{"formula": "RbNbS2", "sg": "#194", "xc": "DFT (r2SCAN)", "formation energy [eV/atom]": -1.33}
{"formula": "K2LuScS4", "sg": "#10", "xc": "hybrid DFT (HSE06)", "formation energy [eV/atom]": -1.99}